We ran rev-vdW-DF2 on a (100)-oriented surface of Si$_{2}$GeSn (space group Ama2, #40) (10.0 Å slab, dangling bonds saturated with H) and found that its conduction band minimum below the vacuum level is 3.89 eV.
We ran HSE on a (010)-oriented surface of Cs$_{2}$PdSb$_{2}$ (space group Cmcm, #63) (thickness t = 7.5 Å) and found that its conduction band minimum below the vacuum level is 1.18 eV.
When the (110) surface of CsPSSe2 (space group Immm) (11.4 Å film) is calculated with GGA-PBEsol, the conduction band minimum below the vacuum level is 3.48 eV.
We ran GGA-PBEsol on a (100)-oriented surface of KGaPo$_{2}$ (space group I4/mcm, #140) (thickness t = 8.7 Å) and found that its conduction band minimum below the vacuum level is 3.87 eV.
We ran r2SCAN+D3(BJ) on a free-standing 2D crystal of SbTeBr (space group P3m1, #156) (1L) (remark: doubtful) and found that its conduction band minimum below the vacuum level is 4.84 eV.
We ran HSE on the (100) surface of In2MnTeO8 (space group Cmmm) (9.9 Å film) (remark: doubtful: the k-points may have missed a band edge, or a crossing of bands) and found that its conduction band minimum below the vacuum level is 6.90 eV.
We ran MS1 on a (10-10)-oriented surface of Rb$_{2}$LiCrBr$_{6}$ (space group P-3m1, #164) (thickness t = 12.6 Å) and found that its conduction band minimum below the vacuum level is 3.33 eV.
We ran MGGAC on a (100)-oriented surface of Cs$_{2}$PtF$_{4}$Cl$_{2}$ (space group I4/mmm, #139) (thickness t = 13.9 Å) and found that its conduction band minimum below the vacuum level is 4.47 eV.